crystal, case, functional, remark, result
amorphous In-Ga-Zn oxide (In:Ga:Zn = 1:3:6), "O atom (bonded to 2 Ga and 2 Zn; 2.60 Å from the defect) at an O vacancy holding two H (charge +2; as one H on metal and a hydroxyl; the missing O was bonded to 1 Ga and 3 Zn; nearest metals Ga at 1.7 Å, Zn at 2.0 Å, Zn at 2.1 Å, Zn at 2.4 Å and Ga at 3.3 Å)", HSE06 on r2SCAN geometries, "such values missed their lab check; a learned potential made the glass; includes a lasting rearrangement of the glass; the sign means little, as η is near 1", ¹⁷O quadrupolar coupling constant C_Q -3.07 MHz
solid In2(C2H7N2)2(Me)4 (C2H7N2 has SMILES CN(C)[NH-]), "molecular crystal, space group P-1, 1 formula unit per primitive cell, hypothetical packing copied from the Ga analogue", r2SCAN-D4//rev-vdW-DF2, "the same calculation in rev-vdW-DF2 missed its lab check on differences between like compounds; melting and decomposition are ignored; this method overstates metal-organics' vapor pressures, on average over tenfold; the real compound may be bridged, and far less volatile", log10 vapour pressure (Pa) at 0 °C -0.2; log10 vapour pressure (Pa) at 25 °C 1.2; log10 vapour pressure (Pa) at 50 °C 2.5; log10 vapour pressure (Pa) at 100 °C 4.5; T_sub(P_vap = 1 Torr) 316 K
elementary step CH3N(C)CH2C* → CH3NC* + CH2C* on CoAl(110) with mixed Al/Co termination, -, rev-vdW-DF2, not checked against measurements, ΔE of reaction with adsorbates at infinite separation -0.17 eV
elementary step SiF3CH3* → SiF2CH3* + F* at the Ni/Si-terminated (111) surface of NiSi, -, r2SCAN+rVV10//rev-vdW-DF2, not checked against measurements, ΔE of reaction with adsorbates at infinite separation -1.00 eV
"SiO2(101) (α-cristobalite, single SiOH: 4.9 nm⁻²)", "C atom (in C4H12N2Si; bonded to 3 H and N; one of 4 alike) of the adsorbed product of the step O-SiH(NMe2)2* + H → O-Si(NMe2)2* + H2 (earlier: SiH(NMe2)3 binds at O-H and loses NMe2 as HNMe2), at a coverage of 0.61/nm²", r2SCAN ΔSCF on r2SCAN+rVV10 geometries, "its lab check passed, but had no case like this; the product may have lower forms", BE(C 1s) relative to E_vac of the surface prior to adsorption (single-line experimental calibration) 291.11 eV
"amorphous mixed oxide of indium, gallium and zinc in the atomic proportions 1:2:1", "Zn atom (neighbours O at 1.90 and 1.90 Å; H at 1.61 Å; nearest metal Zn at 2.89 Å; 1.61 Å from the defect) at an O vacancy holding two H (charge 0; as two H on metals; the missing O was bonded to 1 Ga and 3 Zn; nearest metals Zn at 1.7 Å, Zn at 1.9 Å, Zn at 1.9 Å, Ga at 2.4 Å and In at 3.5 Å)", HSE06 ΔSCF on r2SCAN geometries, not checked against measurements; a learned potential made the glass; includes a lasting rearrangement of the glass, ΔEB(Zn 2p) with respect to the pristine-film Zn average 0.44 eV
clean AlN(10-10) slab, "surface Al atom (bonded to 3 N, and to O of the adsorbate; 0.1 Å above the adsorbate-free surface's top heavy atom) beside intact adsorbed CO2, at a coverage of 1.08/nm²", HSE06 ΔSCF on r2SCAN+rVV10 geometries, "its lab check passed, but had no case like this", Al 2p3/2 CLS relative to the substrate component 0.92 eV
"amorphous mixed oxide of indium, gallium and zinc in the atomic proportions 2:1:1", "Ga atom (bonded to 4 O; 3.97 Å from the defect) at an O vacancy holding one H (charge +1; as H on metal; the missing O was bonded to 2 In, 1 Ga and 1 Zn; nearest metals In at 2.1 Å, Zn at 2.2 Å, In at 2.2 Å, Ga at 2.5 Å and Zn at 3.0 Å)", DFT (r2SCAN), "not checked against measurements; a learned potential made the glass; without the cell's charged background, about 0.2 eV higher per unit of positive charge; with the core hole its sign may differ", initial-state contribution to the Ga 1s binding energy shift from the average over Ga atoms in the defect-free film 0.18 eV; change in the atom's initial-state Ga 1s binding energy on introducing the defect -0.03 eV